optB88-vdW//rev-vdW-DF2 gives cyclo[C(CH$_{2}$CH$_{3}$)(SiI)CHCHCHCH]* + * → cyclo[C(CH$_{2}$CH$_{3}$)(Si)CHCHCHCH]* + I* on CoSi$_{2}$(110) (Co/Si-terminated) (remark: not checked against measurements) a reaction energy (each species adsorbed separately) of -0.09 eV. r²SCAN predicts that an O atom (bonded to 3 Ga and 1 Zn; to 2 Ga and 1 Zn without the defect; 2.74 Å from the defect) at an O vacancy holding one H (charge +1; as H on metal; the missing O was bonded to 3 Ga; nearest metals Ga at 1.6 Å, Ga at 1.9 Å, Ga at 3.0 Å, Ga at 3.2 Å and Ga at 3.6 Å) in amorphous GaZnO_x (Ga/Zn = 5/1) (remark: not checked against measurements; a learned potential made the glass; includes a lasting rearrangement of the glass; without the cell's charged background, about 0.2 eV higher per unit of positive charge; with the core hole its sign may differ) has an initial-state O 1s binding-energy shift (relative to its element's mean in the defect-free film) of 0.65 eV and an initial-state O 1s binding-energy shift (relative to the same atom without the defect) of 1.19 eV. HSE predicts that a Si$_{\mathrm{N}}$-Hf$_{\mathrm{Si}}$ pair in β-silicon nitride in No. 176 (charge 0, spin 1/2, on the N site with 3 Si at a mean 1.74 Å, about C1 symmetry, nucleus: N with 3 Si at 1.71 to 1.72 Å, 3.87 Å from the atom with the most spin) has a principal ¹⁴N hyperfine value (smallest in size) of 11.5 MHz, a principal ¹⁴N hyperfine value (middle in size) of 11.7 MHz, a principal ¹⁴N hyperfine value (largest in size) of 15.2 MHz and a core-polarization part of the isotropic ¹⁴N hyperfine coupling of -0.86 MHz. DFT-LDA gives layered hexagonal AlN co-doped with 4.17 cat% In and 4.17 cat% Gd, held flat (zero pressure, one Al$_{44}$In$_{2}$Gd$_{2}$N$_{48}$ SQS) (remark: not checked against measurements) an energy relative to the wurtzite phase of 210.1 meV per formula unit. HSE06 on r2SCAN+rVV10 geometries predicts that orthorhombic Pca2_1 ZrO$_{2}$ with Al and Si on 6.25% and 3.12% of the cation sites and compensating V_O on 1.56% of the O sites (zero stress, one Zr$_{29}$Al$_{2}$SiO$_{63}$ SQS supercell, best unconstrained minimum-energy path found for switching 32 f.u.) (remark: the polar phase is strongly distorted) has a calculated band gap (at the transition state) of 5.39 eV. HSE06 on r2SCAN geometries gives an O atom (bonded to 2 In and 1 Ga; to 2 In and 2 Ga without the defect; 3.17 Å from the defect) at an O vacancy holding one H (charge -1; as H on metal; the missing O was bonded to 1 In, 1 Ga and 2 Zn; nearest metals Zn at 1.3 Å, Ga at 1.9 Å, Zn at 1.9 Å, In at 2.6 Å and Ga at 3.2 Å) in amorphous InGaZnO4 (cooled at 3 K/ps) (remark: such values missed their lab check; a learned potential made the glass; it may ionize in a larger cell; metals trap two of the electrons, and in HSE06 such forms are almost never as stable as charge +1) a quadrupole coupling C_Q of ¹⁷O of -4.03 MHz. G0W0@ωB97X-D3(BJ)//ωB97X-D3(BJ) predicts that gaseous CH2FCH=CH2 (name: 3-fluoropropene) has a binding energy of occupied level 7 (counted from the highest, with levels of like energy grouped) of 17.4 eV and a binding energy of occupied level 8 (counted from the highest, with levels of like energy grouped) of 19.2 eV. r²SCAN predicts that an O atom (bonded to 4 In; 3.37 Å from the defect) at an O vacancy holding one H (charge +1; as H on metal; the missing O was bonded to 2 In and 2 Zn; nearest metals Zn at 1.9 Å, In at 2.1 Å, Zn at 2.6 Å, In at 3.0 Å and In at 3.6 Å) in amorphous InZnO_x (In/Zn = 1/1) (remark: not checked against measurements; a learned potential made the glass; without the cell's charged background, about 0.2 eV higher per unit of positive charge; with the core hole its sign may differ) has an initial-state O 1s binding-energy shift (relative to its element's mean in the defect-free film) of 0.02 eV and an initial-state O 1s binding-energy shift (relative to the same atom without the defect) of -0.07 eV. HSE06 on r2SCAN geometries gives interstitial Li at the As core of the 30° Shockley partial in GaAs (gallium(III) arsenide) in No. 216 (Burgers vector 1/6⟨112⟩, line along ⟨110⟩, glide plane (111), core structure: glide set, with its core atoms paired along the line, one defect per 16.0 Å of line) (remark: the same calculation in r2SCAN missed its lab check in Si; includes the potential of a charged line, which depends on the cell) a binding energy to the dislocation (positive if they attract, Fermi level at mid-gap, charge -1 at the core and +1 in the bulk) of 0.45 eV and a binding energy to the dislocation (positive if they attract, charge +1) of -0.05 eV. B3LYP-D4/C-PCM gives the first transition state in the aqueous cleavage of the Si-H bond of SiH2(GeH3)-H (a cluster model of SiGe) by NH2O⁻ (3 further explicit waters, etchant at 1 mol/L, associative path; at this point: Si-O forms) (remark: the vibrations don't confirm a saddle) a Si-H distance (bond to the leaving group) of 1.482 Å, a magnitude of the imaginary frequency of 25 cm-1, a Si-O distance (forming bond) of 2.662 Å and an angle between the forming bond and the bond to the leaving group of 77 degrees. r2SCAN+rVV10 gives one triplet O2 molecule in glassy Zr$_{2}$Al$_{2}$O$_{7}$ (energetically preferred site in one glass model, centered 1.71 Å from the nearest atom of the unperturbed network, closest approach O–O at 2.21 Å, guest at rest) (remark: a learned potential made the glass; the search can miss sites where the gas takes an electron or reacts; the gas is partly an ion, which semilocal DFT favours; some of the gas's spin passes to the glass) a harmonic wavenumber of the guest with the glass held still (highest mode) of 1130 cm-1, a harmonic wavenumber of the guest with the glass held still (2nd highest mode) of 440 cm-1, a harmonic wavenumber of the guest with the glass held still (3rd highest mode) of 360 cm-1, a harmonic wavenumber of the guest with the glass held still (4th highest mode) of 250 cm-1, a harmonic wavenumber of the guest with the glass held still (5th highest mode) of 220 cm-1 and a harmonic wavenumber of the guest with the glass held still (6th highest mode) of 180 cm-1. r2SCAN+rVV10 predicts that an N atom (bonded to 2 C and Hf, and to W of the surface; one of 3 alike) of intact adsorbed Hf(NEtMe)4 on clean (110) surface of tungsten (adsorbed at an areal density of 0.67/nm²) has a shortest bond length N-C of 1.47 Å, a longest bond length N-C of 1.48 Å, a bond length N-Hf of 2.15 Å, a bond length N-W (to the surface) of 2.36 Å and a height above the adsorbate-free surface's top heavy atom of 2.5 Å. r2SCAN with semicore states predicts that an O atom (bonded to 3 Ga at 1.83 to 2.03 Å) in amorphous GaZnO_x (Ga/Zn = 1/1) (undefected host, quenched structure no. 3) (remark: such values missed their lab check; a learned potential made the glass) has a quadrupole coupling C_Q of ¹⁷O of 5.07 MHz. CCSD(T)//ωB97X-D3(BJ) predicts that the gas-phase dissociative electron attachment e⁻ + GeMe3Et → GeMe3⁻ + C2H5 (remark: not checked against measurements) has a thermochemical threshold energy at 0 K of 2.09 eV. r²SCAN predicts that Si migration by the vacancy mechanism in ZrC in Fm-3m (on Zr's site, paired with a vacancy of Zr) has a Bader charge of Si (in the lowest state) of 2.72 e, a magnetic moment of Si (in the lowest state) of 0.02 μB, a relaxation volume (in the lowest state) of 3.0 Å³ and a shortest Si-C distance (in the lowest state) of 1.84 Å. r²SCAN predicts that a Zn atom (neighbours O at 1.96, 2.07 and 2.09 Å; H at 1.67 Å; nearest metal Zn at 2.84 Å; 1.67 Å from the defect) at an O vacancy holding one H (charge -1; as H on metal; the missing O was bonded to 3 In and 1 Zn; nearest metals In at 1.6 Å, In at 2.0 Å, Zn at 2.3 Å, In at 2.7 Å and In at 3.6 Å) in amorphous InZnO_x (In/Zn = 1/3) (remark: such values missed their lab check; a learned potential made the glass; it may ionize in a larger cell; metals trap two of the electrons, and in HSE06 such forms are almost never as stable as charge +1) has a quadrupole coupling C_Q of ⁶⁷Zn of -25.0 MHz and a field-gradient asymmetry η of 0.33. r2SCAN ΔSCF on r2SCAN+rVV10 geometries predicts that a surface Ga atom (bonded to 3 N, and to Cl of the adsorbate; 1.6 Å below the adsorbate-free surface's top heavy atom) beside reacted HfCl4 (turned into Cl4FHf (with F from the slab, on F and Ga)) on GaN(10-10), with one F on each top Ga and one H on each top N (adsorbed at an areal density of 1.01/nm²) (remark: its lab check passed, but had no case like this; other products may be lower) has a core-level Ga 2p3/2 binding-energy shift (relative to the substrate's own line) of 0.45 eV, an initial-state part of the Ga 2p3/2 shift (relative to the substrate's own line) of 0.23 eV and a final-state (screening) part of the Ga 2p3/2 shift (relative to the substrate's own line) of 0.22 eV. rev-vdW-DF2 predicts that the band of the Si-O stretch of O bonded to Si and Zr (mixed with the Zr-O stretch of O bonded to Si and Zr; one mode per cell) at the reacting site after the step Zr-O-H* + HfCl4 → Zr-O-HfCl3* + HCl (earlier: ZrCl4 binds at O-H and loses Cl as HCl, then H2O replaces the grafted group's Cl with OH, releasing HCl (three times)) on α-cristobalite SiO$_{2}$(101) with a single-silanol density of 4.9 nm⁻² (1.6 nm² surface cell) (remark: not checked against measurements; the product may have lower forms) has an infrared intensity (per cell, field normal to the surface) of 380 km/mol. optB88-vdW//rev-vdW-DF2 predicts that Co(acac)3 adsorbed on Co/Si-terminated CoSi(100) precovered with 10.2 H per nm² (1.56 nm² cell, acac: acetylacetonate) (remark: the same calculation in rev-vdW-DF2 missed its lab check on clean surfaces; it binds differently on the clean surface) has a change in adsorption energy from the clean surface (positive if weaker) of 1.39 eV. r2SCAN molecular dynamics predicts that one impact of a neutral 50 eV Ne atom on bare (100) face of Si with tilted dimers in p(2×2) periodicity (incident perpendicular to a 0 K slab, targeted 0.1 Å from the uppermost Si atom, undeflected path passing 0.10 Å from a top Si atom and 1.82 Å from one 1.4 Å below the top) (remark: the pseudopotentials make the closest collision's repulsion too low; the slab is thin for this impact; one trajectory, not a mean) has a kinetic energy of the atoms that stay (at the run's end, after 525 fs) of 4.23 eV, a gain in potential energy (at the run's end, after 525 fs) of 13.11 eV and an energy carried off by the damping that stands for the surrounding solid (at the run's end, after 525 fs) of 30.51 eV. HSE06 + transition-state theory with a kT/h prefactor predicts that an O vacancy near the interface of SiO2 on Si(001) (0.1 Å into the Si from interface 1, total charge 0, reaction: Si-Si + HCl → Si-Cl + H-Si) (remark: one path at one site in one model; not checked against measurements) has a log10 of the zero-point-corrected forward rate per second (at 125 °C) of -1.7, a log10 of the zero-point-corrected forward rate per second (at 400 °C) of 4.5, a log10 of the zero-point-corrected reverse rate per second (at 125 °C) of 2.9 and a log10 of the zero-point-corrected reverse rate per second (at 400 °C) of 7.2. r²SCAN predicts that a N$_{\mathrm{O}}$-N$_{\mathrm{O}}$ pair in monoclinic zirconium oxide (lowest-energy configuration for each charge state) (remark: the spin is unsure; not checked against measurements) has a relaxation volume (charge +2, Fermi level at the valence band top) of 4.4 Å³ and a relaxation volume (charge +2, Fermi level at the conduction band bottom) of 4.6 Å³. r2SCAN+rVV10 predicts that the etch step H2O2(g) → H2O (near the surface, with no covalent bond to it) + O (on the site's neighbour Si and a further Si), with the surface's Si-Si parted (the first reaction of H2O2 near the Ge-Si back bond of (*Ge)(*Si)(*SiH)GeH) on (2×1) Si$_{0.5}$Ge$_{0.5}$(100) with one hydrogen atom chemisorbed on each atom of the surface dimers (near the site: one Si that starts bonded to Si at 2.34, Si at 2.36, Si at 2.39 and Ge at 2.40 Å, 1.22 nm² cell) (remark: one random arrangement of the alloy) has a zero-point correction to the activation barrier (from the adsorbed state) of -0.05 eV, a zero-point correction to the transition-state energy (relative to the separated reactants) of -0.02 eV, a zero-point correction to the adsorption energy before reaction of 0.03 eV and a zero-point correction to the reaction energy (from the separated reactants to the product) of 0.05 eV. HSE gives C on O's site next to Ta on Hf's site in HfO2 in Pca21 (charge 0, spin 1/2, on the O site with 3 Hf at a mean 2.10 Å, about C1 symmetry, nucleus: Ta with 1 C at 1.96 Å and 6 O at 2.04 to 2.25 Å, part of the defect, 1.96 Å from the atom with the most spin) (remark: transition-metal guests' couplings missed their lab check; this charge is never the stable one; much of the isotropic part may be the PAW potential's error; the PAW potential made test molecules' isotropic parts too large; the electron may be partly the host's own; the orbital term is left out, and may be large; the isotropic part lacks core polarization; in a test radical the isotropic part was over 25% off the all-electron value) a principal ¹⁸¹Ta hyperfine value (smallest in size) of -50.9 MHz, a principal ¹⁸¹Ta hyperfine value (middle in size) of -53.4 MHz and a principal ¹⁸¹Ta hyperfine value (largest in size) of -89.0 MHz.